Calculated properties

With harmonic transition-state theory on r2SCAN+rVV10//rev-vdW-DF2, we obtain for the reaction Al(N(CH3)2)2* + Ti(CH3)Cl3* → Al(N(CH3)2)2Cl* + Ti(CH3)Cl2* on Al-terminated Al3Ti(110) (remark: the same calculation in rev-vdW-DF2 missed its lab check on barriers) a log10 of the forward rate constant in s⁻¹ (200 °C, per site at unit coverages) of 5.0, a log10 of the forward rate constant in s⁻¹ (300 °C, per site at unit coverages) of 6.3 and a log10 of the forward rate constant in s⁻¹ (400 °C, per site at unit coverages) of 7.3.

Calculations on dissociation of adsorbed SiH3N(CH3)2 into SiH2N(CH3)2* and H* on Si-terminated WSi2(112) (tetragonal phase) bearing 9.6 CO per nm² (1.24 nm² cell) with harmonic transition-state theory on RPBE//rev-vdW-DF2 (remark: the surface itself rearranges; the layer rearranges into a lower form than its reference; an adsorbed state may be short-lived; the layer has a lower arrangement that the search missed; the barrier may be far too high, as the path may not begin at the reactant's lowest pose; the saddle has no imaginary mode on a rigid slab; counts from the reactant's rearranged layer; the search may have missed a lower arrangement of the layer; may include a further rebuilding of the surface; the layer is metastable; may be too fast, as any rise to the separated fragments isn't counted; the reactant is unbound in this method, so this means little) yield a log10 of the forward rate constant in s⁻¹ (200 °C) of 3.8, a log10 of the forward rate constant in s⁻¹ (300 °C) of 5.3 and a log10 of the forward rate constant in s⁻¹ (400 °C) of 6.4.

With harmonic transition-state theory on r2SCAN+rVV10//rev-vdW-DF2, we obtain for Si3H8* → SiH3SiH2SiH2* + H* on I-precovered, Si-terminated tetragonal MoSi2(112) (5.6 I/nm²) (1.24 nm² cell) (remark: the same calculation in rev-vdW-DF2 missed its lab check on clean surfaces' barriers; the surface itself rearranges; the barrier may be far too high, as the path may not begin at the reactant's lowest pose; the layer rearranges into a higher form than its reference, and a lower one may exist; the search may have missed a lower arrangement of the layer) a log10 of the forward rate constant in s⁻¹ (200 °C) of 0.8, a log10 of the forward rate constant in s⁻¹ (300 °C) of 2.8 and a log10 of the forward rate constant in s⁻¹ (400 °C) of 4.2.

With harmonic transition-state theory on optB88-vdW//rev-vdW-DF2, we obtain for Cl loss from adsorbed Al(CH3)2Cl to give Al(CH3)2* and Cl* on the Al/Ir termination of IrAl(110) after preadsorption of 7.8 CH3/nm² (1.02 nm² cell) (remark: the same calculation in rev-vdW-DF2 missed its lab check on clean surfaces' barriers; the surface itself rearranges; the layer rearranges into a higher form than its reference, and a lower one may exist; may be too fast, as any rise to the separated fragments isn't counted) a log10 of the forward rate constant in s⁻¹ (200 °C) of -15.8, a log10 of the forward rate constant in s⁻¹ (300 °C) of -11.2, a log10 of the forward rate constant in s⁻¹ (400 °C) of -8.0 and a log10 of the reaction probability per collision from the gas (300 °C, if the layer doesn't block it) of -22.9.

With harmonic transition-state theory on r2SCAN+rVV10//rev-vdW-DF2, we obtain for Al(CH3)2ClI_ads + Cu_ads → Al(CH3)ClI_ads + Cu(CH3)_ads on the η2-CuAl(001) surface (axes b < c < a) terminated by both Al and Cu (remark: the same calculation in rev-vdW-DF2 missed its lab check on barriers) a log10 of the forward rate constant in s⁻¹ (200 °C, per site at unit coverages) of 2.2, a log10 of the forward rate constant in s⁻¹ (300 °C, per site at unit coverages) of 4.0, a log10 of the forward rate constant in s⁻¹ (400 °C, per site at unit coverages) of 5.2 and a log10 of the backward rate constant in s⁻¹ (300 °C, per site at unit coverages) of -3.5.

With harmonic transition-state theory on RPBE//rev-vdW-DF2, we obtain for the dissociation of adsorbed AlClF2 into adsorbed AlF2 and Cl on the Al/Ru-terminated RuAl(110) surface a log10 of the forward rate constant in s⁻¹ (200 °C) of 11.1, a log10 of the forward rate constant in s⁻¹ (300 °C) of 11.4, a log10 of the forward rate constant in s⁻¹ (400 °C) of 11.6, a log10 of the backward rate constant in s⁻¹ (300 °C, per site at unit coverages) of 12.0 and a log10 of the reaction probability per collision from the gas (300 °C) of 0.0.

Calculations on the reaction CH2ICH* → CH2CH* + I* on W(110) with harmonic transition-state theory on r2SCAN+rVV10//rev-vdW-DF2 (remark: the same calculation in rev-vdW-DF2 missed its lab check on barriers; the saddle is mainly another motion than the bond's breaking) yield a log10 of the forward rate constant in s⁻¹ (200 °C) of 12.1, a log10 of the forward rate constant in s⁻¹ (300 °C) of 12.2, a log10 of the forward rate constant in s⁻¹ (400 °C) of 12.2 and a log10 of the backward rate constant in s⁻¹ (300 °C, per site at unit coverages) of -12.4.

With harmonic transition-state theory on r2SCAN+rVV10//rev-vdW-DF2, we obtain for I loss from adsorbed AlI3 to give AlI2* and I* on the Al/Ni termination of NiAl(110) after preadsorption of 3.2 CH2CHCH2/nm² (0.94 nm² cell) (remark: the same calculation in rev-vdW-DF2 missed its lab check on clean surfaces' barriers; the layer rearranges into a higher form than its reference, and a lower one may exist; the surface itself rearranges; may be too fast, as any rise to the separated fragments isn't counted) a log10 of the forward rate constant in s⁻¹ (200 °C) of 7.7, a log10 of the forward rate constant in s⁻¹ (300 °C) of 8.5 and a log10 of the forward rate constant in s⁻¹ (400 °C) of 9.1.

Calculations on the reaction Ni(dmap)2* → Ni(CH3N(CH3)CH2C(CH3)O)(dmap)* + H* on Ni/Si-terminated NiSi(111) (dmap: 1-dimethylamino-2-propoxide) with harmonic transition-state theory on r2SCAN+rVV10//rev-vdW-DF2 (remark: the same calculation in rev-vdW-DF2 missed its lab check on barriers) yield a log10 of the forward rate constant in s⁻¹ (200 °C) of -6.6, a log10 of the forward rate constant in s⁻¹ (300 °C) of -3.3, a log10 of the forward rate constant in s⁻¹ (400 °C) of -0.9 and a log10 of the backward rate constant in s⁻¹ (300 °C, per site at unit coverages) of 1.0.

Calculations on the reaction Ru(C2H5)Cp(CO)2* → Ru(C2H5)Cp(CO)* + CO* on Ru(10-15) precovered with 8.9 CO per nm² (1.69 nm² cell) with harmonic transition-state theory on RPBE//rev-vdW-DF2 (remark: may be too fast, as any rise to the separated fragments isn't counted; the reactant is unbound in this method, so this means little) yield a log10 of the forward rate constant in s⁻¹ (200 °C) of 8.6, a log10 of the forward rate constant in s⁻¹ (300 °C) of 9.4 and a log10 of the forward rate constant in s⁻¹ (400 °C) of 9.9.

With harmonic transition-state theory on RPBE//rev-vdW-DF2, we obtain for the reaction TiI4* + SiI3* → TiI3* + SiI4* on the Si/Ti-terminated Ti5Si3(0001) surface (remark: the program warned about an electronic state; the barrier may be far too high, as the path may not begin at the reactant's lowest pose) a log10 of the forward rate constant in s⁻¹ (200 °C, per site at unit coverages) of -20.0, a log10 of the forward rate constant in s⁻¹ (300 °C, per site at unit coverages) of -14.3, a log10 of the forward rate constant in s⁻¹ (400 °C, per site at unit coverages) of -10.2 and a log10 of the backward rate constant in s⁻¹ (300 °C, per site at unit coverages) of -9.1.

With harmonic transition-state theory on optB88-vdW//rev-vdW-DF2, we obtain for decomposition of AlI3* to AlI2* + I* on Al/Co-terminated CoAl(110) preloaded with 3.3 I/nm² (0.91 nm² cell) (remark: the same calculation in rev-vdW-DF2 missed its lab check on clean surfaces' barriers; may be too fast, as any rise to the separated fragments isn't counted) a log10 of the forward rate constant in s⁻¹ (200 °C) of 10.3, a log10 of the forward rate constant in s⁻¹ (300 °C) of 10.7, a log10 of the forward rate constant in s⁻¹ (400 °C) of 11.0 and a log10 of the reaction probability per collision from the gas (300 °C, if the layer doesn't block it) of 0.0.